We ran r2SCAN meta-GGA on K6CuF12 (#148) and found that its average volume per atom is 18 Å³/atom. We ran r2SCAN meta-GGA on Mg5RhAu4 (#123) and found that its average volume per atom is 17 Å³/atom.